First-principles data

Q: What does DFT-r2SCAN give for a Ga atom (bonded to 4 O; 3.84 Å from the defect) at interstitial H (charge -1; as a hydroxyl; nearest metals Zn at 2.5 Å, In at 2.7 Å, In at 2.7 Å, Zn at 3.1 Å and In at 3.3 Å) in low-density a-InGaZnO₄ (ρ = 5.24 g/cm³) (remark: such values missed their lab check; a learned potential made the glass; it may ionize in a larger cell; metals trap two of the electrons, and in HSE06 such forms are almost never as stable as charge +1; includes a lasting rearrangement of the glass)?
A: The quadrupole interaction constant C_Q of the ⁷¹Ga nucleus is 15.4 MHz and the asymmetry parameter η of the electric field gradient tensor is 0.58.

Q: What does HSE06 on r2SCAN geometries give for a Ga atom (bonded to 6 O; 3.88 Å from the defect) at an O vacancy holding one H (charge -1; as H on metal; the missing O was bonded to 3 Ga; nearest metals Ga at 1.6 Å, Ga at 1.6 Å, Ga at 2.1 Å, Ga at 3.3 Å and Ga at 3.4 Å) in amorphous Ga2O3 (remark: such values missed their lab check; a learned potential made the glass; metals trap two of the electrons, and in HSE06 such forms are almost never as stable as charge +1)?
A: The quadrupole interaction constant C_Q of the ⁷¹Ga nucleus is -13.2 MHz.

Task: estimate the DFT-r2SCAN result for a Ga atom (bonded to 5 O; to 6 O without the defect; 3.67 Å from the defect) at an O vacancy holding two H (charge 0; as two H on metals; the missing O was bonded to 3 In and 1 Zn; nearest metals In at 1.9 Å, In at 2.5 Å, In at 2.5 Å, Zn at 2.6 Å and In at 3.6 Å) in In-Ga-Zn oxide (amorphous, 5:1:3 metal atomic ratio) (remark: such values missed their lab check; a learned potential made the glass; the sign means little, as η is near 1).
Answer: quadrupole interaction constant C_Q of the ⁷¹Ga nucleus -17.1 MHz and asymmetry parameter η of the electric field gradient tensor 0.94

Task: estimate the HSE06 on r2SCAN geometries result for a Ga atom (bonded to 4 O; 2.98 Å from the defect) at interstitial H (charge +1; as a hydroxyl; nearest metals Ga at 2.4 Å, In at 2.7 Å, Ga at 3.0 Å, Ga at 3.0 Å and In at 3.1 Å) in amorphous In-Ga oxide (In:Ga = 1:1) (remark: such values missed their lab check; a learned potential made the glass).
Answer: quadrupole interaction constant C_Q of the ⁷¹Ga nucleus 23.6 MHz

Q: What does LAK on r2SCAN geometries give for a Ga atom (bonded to 5 O; 3.31 Å from the defect) at interstitial H (charge +1; as a hydroxyl; nearest metals Ga at 2.4 Å, In at 2.6 Å, In at 2.7 Å, In at 2.9 Å and In at 3.0 Å) in In-Ga-Zn oxide (amorphous, 1:2:1 metal atomic ratio) (remark: such values missed their lab check; a learned potential made the glass)?
A: The quadrupole interaction constant C_Q of the ⁷¹Ga nucleus is -24.3 MHz.

Q: What does LAK on r2SCAN geometries give for a Ga atom (bonded to 4 O; 2.43 Å from the defect) at interstitial H (charge -1; as a hydroxyl; nearest metals Ga at 2.4 Å, In at 2.5 Å, In at 2.6 Å, Zn at 2.7 Å and In at 3.0 Å) in In-Ga-Zn oxide (amorphous, 2:1:1 metal atomic ratio) (remark: such values missed their lab check; a learned potential made the glass; it may ionize in a larger cell; metals trap two of the electrons, and in HSE06 such forms are almost never as stable as charge +1)?
A: The quadrupole interaction constant C_Q of the ⁷¹Ga nucleus is 13.5 MHz.

Q: What does r2SCAN with semicore states give for a Ga atom (bonded to 4 O at 1.80 to 1.89 Å) in In-Ga-Zn oxide (amorphous, 3:1:2 metal atomic ratio) (pristine structure from quench run 7) (remark: such values missed their lab check; a learned potential made the glass)?
A: The quadrupole interaction constant C_Q of the ⁷¹Ga nucleus is 5.5 MHz.

Q: What does LAK on r2SCAN geometries give for a Ga atom (bonded to 5 O at 1.86 to 2.16 Å) in In-Ga-Zn oxide (amorphous, 1:4:1 metal atomic ratio) (pristine structure from quench run 2) (remark: such values missed their lab check; a learned potential made the glass)?
A: The quadrupole interaction constant C_Q of the ⁷¹Ga nucleus is 12.0 MHz.

Task: estimate the LAK on r2SCAN geometries result for a Ga atom (bonded to 4 O; 3.41 Å from the defect) at an O vacancy (charge 0; the missing O was bonded to 2 Ga and 1 Zn; nearest metals Ga at 1.5 Å, Ga at 1.8 Å, Zn at 2.7 Å, Ga at 3.4 Å and Zn at 3.5 Å) in In-Ga-Zn oxide (amorphous, 1:3:2 metal atomic ratio) (remark: such values missed their lab check; a learned potential made the glass).
Answer: quadrupole interaction constant C_Q of the ⁷¹Ga nucleus -11.9 MHz

Task: estimate the LAK on r2SCAN geometries result for a Ga atom (bonded to 5 O; 2.55 Å from the defect) at interstitial H (charge +1; as a hydroxyl; nearest metals Ga at 2.3 Å, Ga at 2.5 Å, Ga at 2.5 Å, In at 2.6 Å and Zn at 3.0 Å) in In-Ga-Zn oxide (amorphous, 2:2:1 metal atomic ratio) (remark: such values missed their lab check; a learned potential made the glass; the sign means little, as η is near 1).
Answer: quadrupole interaction constant C_Q of the ⁷¹Ga nucleus 9.0 MHz